Simulation summary

Sc<sub>3</sub>Ru<sub>2</sub>RhGa<sub>3</sub> (P-62m) / r²SCAN / absorption of a small sphere in water (400 to 700 nm): 14 μm²/μm³ / absorption of a small sphere in water (700 to 1350 nm): 6.0 μm²/μm³
Nb<sub>6</sub>AlSb (Pm-3) / r²SCAN / absorption of a small sphere in water (400 to 700 nm): 11 μm²/μm³ / absorption of a small sphere in water (700 to 1350 nm): 4.0 μm²/μm³
Y<sub>2</sub>InAl<sub>2</sub> (P4/mbm) / r²SCAN / absorption of a small sphere in water (400 to 700 nm): 14 μm²/μm³ / absorption of a small sphere in water (700 to 1350 nm): 5.4 μm²/μm³
YPdPtSn (F-43m) / r²SCAN / absorption of a small sphere in water (400 to 700 nm): 26 μm²/μm³ / absorption of a small sphere in water (700 to 1350 nm): 4.8 μm²/μm³